First-principles data

With DFT-r2SCAN, we obtain for gold replacing gallium in monoclinic gallium oxide (octahedral Ga site, +2 charge state) a distance of the gold atom from its nominal lattice position of 0.07 angstrom.